Simulation summary

an O vacancy with added 2 H near the interface of SiO2 on 4H-SiC(11-20), 0.6 Å into the amorphous SiO2 from interface 1 by HSE (remark: one site in one model; the passivant doesn't stay bonded at the defect; the defect moves or rebonds away from this site; this method missed its lab check) -> isotropic Si-29 hyperfine coupling constant of the atom with the largest spin density, charge state +1 -534.1 MHz
the reaction cyclo[CCCH2CHCCHCH2CH]* + O* → cyclo[CCCHCH2CHCCHCH]* + OH* on Pt(111) by rev-vdW-DF2 (remark: not checked against measurements) -> reaction energy for separately adsorbed reactants and products 0.14 eV